First-principles data

| Crystal | Space group | System | Theory | Remark | Energy of H2's fragments side by side in r2SCAN [eV] |
|---|---|---|---|---|---|
| (11-2) Re3Ni7 surface | C2/m | - | r2SCAN meta-GGA | on (11−2), next to Ni and Re | -1.23 |
| scheelite-type LuVO4 | I41/a | (001) surface | r2SCAN meta-GGA | on (001), nearest to O and V | 0.67 |